transition-state theory on r2SCAN+rVV10 predicts that the reaction Si-O + HCl → Si-Cl + H-O of one molecule with one Si-O bond in borophosphosilicate glass with three B and two P to 14 Si (modelled as Si28B6P4O75) (at one 1.61 Å bond picked as typical, with the attacked Si bonded to 4 O, and the leaving O to 2 Si at an angle of 147° to the bond) (remark: not checked against measurements; the glass is a bond-switching model; the highest of 2 saddles; rough, as the saddle's unstable mode wasn't resolved; no tunnelling or back reaction) has a log₁₀ A (pre-exponential factor A in s⁻¹, with zero-point correction, 900 °C) of 11.5.